At the PBEsol ΔSCF on r²SCAN+rVV10 geometries level, a surface Ga atom (bonded to 4 O, and to N of the adsorbate; 0.6 Å below the adsorbate-free surface's top heavy atom) beside intact adsorbed Ta(NMe2)5 on amorphous InGaZnO4 surface at a coverage of 6.9 OH per nm² (surface coverage 0.86 nm⁻²) (remark: its lab check passed, but had no case like this; one small patch, and a learned potential made the glass; the surface is metastable, as it has a lower form; at best metastable, as a reacted form is lower) shows a core-level Ga 2p3/2 binding-energy shift (relative to the substrate's own line) of 0.12 eV.